DFT results

PbMo3Nb3Ge (space group R3) | HSE12 | density of states within about 0.4 eV of the Fermi energy: 0.309 states/eV per atom
C15 NbCr2 (space group Fd-3m) | DFT (r2SCAN) | density of states within about 0.4 eV of the Fermi energy: 1.024 states/eV per atom
cubic Laves phase Al2La (space group Fd-3m), neutral La vacancy defect, 24-atom simulation cell | r2SCAN+SOC | density of states within about 0.4 eV of the Fermi energy: 0.514 states/eV per atom
Nb2B3 (space group C2/c), Ga substituting for B (site 1 of 3), 1 in 30 | HSE12 | density of states within about 0.4 eV of the Fermi energy: 0.226 states/eV per atom
ordered ScSe0.25S0.75 (space group Cmmm), Cl incorporated on the S sublattice (site 1 of 2), substitution level 1/12 | DFT (r2SCAN) | density of states within about 0.4 eV of the Fermi energy: 0.505 states/eV per atom
In2PdRh3Y2 (space group P3m1) | r2SCAN-L | density of states within about 0.4 eV of the Fermi energy: 0.611 states/eV per atom
NiAs-type ScTe | vdW-DF-cx | density of states within about 0.4 eV of the Fermi energy: 0.820 states/eV per atom
Sc6C2PSe3 (space group P-1), neutral Sc interstitial, 36-atom cell | HISS | density of states within about 0.4 eV of the Fermi energy: 0.284 states/eV per atom
ordered Hf0.5Zr0.5WC2 (space group C2/m), neutral Hf vacancy defect, 32-atom simulation cell | r2SCAN+SOC | density of states within about 0.4 eV of the Fermi energy: 0.199 states/eV per atom
Cu5Pt3 (space group Cmmm), Zn incorporated on the Cu sublattice (site 1 of 3), substitution level 1/20 | r2SCAN+SOC | density of states within about 0.4 eV of the Fermi energy: 0.615 states/eV per atom
Mg3Ag2Y2 (space group C2/m) | DFT (r2SCAN) | density of states within about 0.4 eV of the Fermi energy: 0.612 states/eV per atom | Voigt–Reuss–Hill shear modulus: 26.32 GPa | modulus of elasticity (Hill average): 68.48 GPa | Hill-averaged Poisson ratio: 0.301 | polycrystalline P-wave velocity: 4.412 km s⁻¹ | polycrystalline transverse sound velocity: 2.355 km s⁻¹
Ni3C (space group R-3c) | r2SCAN-L | density of states within about 0.4 eV of the Fermi energy: 0.636 states/eV per atom